Calculated properties

Within DFT-r2SCAN, KMgBi [P4/nmm] is found to have a wavenumber of the lowest-lying optical phonon at the Brillouin zone centre (negative if imaginary) of 57.95 1/cm.

Within SevenNet-l3i5 (machine-learned potential), ScNi4Co [F-43m] is found to have a wavenumber of the lowest-lying optical phonon at the Brillouin zone centre (negative if imaginary) of 96.54 1/cm.

Within DFT-PBEsol, K₂AuCuTe₂ [C2/m] is found to have a wavenumber of the lowest-lying optical phonon at the Brillouin zone centre (negative if imaginary) of 12.50 1/cm.

Hf₂Si₅C₇ [R3m] was studied in PET-OMat-S (machine-learned potential), where its wavenumber of the lowest-lying optical phonon at the Brillouin zone centre (negative if imaginary) equals 26.28 1/cm.

Within DFT-PBEsol, Mn5B3 [I4/mcm] is found to have a wavenumber of the lowest-lying optical phonon at the Brillouin zone centre (negative if imaginary) of 164.5 1/cm.

Ba2CaSb2 [P-3m1] was studied in DFT-PBEsol, where its wavenumber of the lowest-lying optical phonon at the Brillouin zone centre (negative if imaginary) equals 57.29 1/cm.

SrAg₂Al₂ [P4/nmm] was studied in HSEsol, where its wavenumber of the lowest-lying optical phonon at the Brillouin zone centre (negative if imaginary) equals 60.87 1/cm.

Within DFT-HSE06, Hf₂ZnAl [Pmmm] is found to have a wavenumber of the lowest-lying optical phonon at the Brillouin zone centre (negative if imaginary) of 87.29 1/cm.

Cr₄N [Pm3̄m] was studied in SevenNet-0 (machine-learned potential), where its wavenumber of the lowest-lying optical phonon at the Brillouin zone centre (negative if imaginary) equals 62.04 1/cm.

Within GAM, Co₂NiSn [P4/mmm] (remark: doubtful) is found to have a wavenumber of the lowest-lying optical phonon at the Brillouin zone centre (negative if imaginary) of 141.7 1/cm.

SrGaAlSe₄ [P4/nbm] was studied in MACE-MPA-0 (machine-learned potential), where its wavenumber of the lowest-lying optical phonon at the Brillouin zone centre (negative if imaginary) equals 49.96 1/cm.

Cu₂GeO₃ [Cc] was studied in SevenNet-l3i5 (machine-learned potential) (remark: doubtful: it relaxed to a cell whose proportions differ from the given one's by over 8%), where its wavenumber of the lowest-lying optical phonon at the Brillouin zone centre (negative if imaginary) equals 41.66 1/cm.

Within PET-OMat-S (machine-learned potential), Sr₂MgCd₃ [Cm] is found to have a wavenumber of the lowest-lying optical phonon at the Brillouin zone centre (negative if imaginary) of 58.37 1/cm.

Sc₅Pt₄Ga [P4/mmm] was studied in PET-OMat-S (machine-learned potential), where its wavenumber of the lowest-lying optical phonon at the Brillouin zone centre (negative if imaginary) equals 41.53 1/cm.

In the lab, unstrained SiC (hexagonal, P63mc) shows a refractive index of 2.57 (single crystal, at 2000 nm, 298 K). In the lab, unstrained SiC (phase not stated) shows an electronic permittivity of 6.52 (300 K). In the lab, unstrained SiC (α (4H or 6H)) shows a size of the birefringence of 0.043 (single crystal, at 589 nm). Within DFT-PBEsol, 21H-SiC (+3% equibiaxial strain in (0001)) is found to have a wavenumber of the lowest-lying optical phonon at the Brillouin zone centre (negative if imaginary) of 44.02 1/cm, a one-third of the trace of the high-frequency dielectric tensor of 7.336, a long-wavelength index of refraction (isotropic average) of 2.709 and a refractive index difference ne − no of -0.013.

Within PET-MAD-S 1.6 (machine-learned potential), V2CO [P63/mmc] is found to have a wavenumber of the lowest-lying optical phonon at the Brillouin zone centre (negative if imaginary) of 93.10 1/cm.

CoPtAg2Al4 [P4mm] was studied in DFT-r2SCAN, where its wavenumber of the lowest-lying optical phonon at the Brillouin zone centre (negative if imaginary) equals 51.01 1/cm.

Within DFT-r2SCAN, Nb₃CrAl₂Ge₂ [P3m1] (remark: not the ground state; doubtful) is found to have a wavenumber of the lowest-lying optical phonon at the Brillouin zone centre (negative if imaginary) of 34.91 1/cm.

ZrPo [P6₃/mmc] (uniaxial [11̄00] strain of +1.5%) was studied in DFT-r2SCAN, where its wavenumber of the lowest-lying optical phonon at the Brillouin zone centre (negative if imaginary) equals 92.02 1/cm.

Within SevenNet-0+D3(BJ) (machine-learned potential), Ca₂AlTaO₆ [Fm3̄m] is found to have a wavenumber of the lowest-lying optical phonon at the Brillouin zone centre (negative if imaginary) of -198.0 1/cm.

Within PET-OMat-S (machine-learned potential), RbTl₂TaSe₄ [I4̄2m] is found to have a wavenumber of the lowest-lying optical phonon at the Brillouin zone centre (negative if imaginary) of 25.95 1/cm.

RbNa₂VO₄ [I4̄2m] was studied in PET-MAD-S 1.6 (machine-learned potential), where its wavenumber of the lowest-lying optical phonon at the Brillouin zone centre (negative if imaginary) equals 112.5 1/cm.

Within SevenNet-l3i5 (machine-learned potential), MnCo2Se4 [C2/m] is found to have a wavenumber of the lowest-lying optical phonon at the Brillouin zone centre (negative if imaginary) of 89.24 1/cm.

Ca4AsSe2Cl [I4/mmm] was studied in DFT-PBEsol, where its wavenumber of the lowest-lying optical phonon at the Brillouin zone centre (negative if imaginary) equals 84.74 1/cm.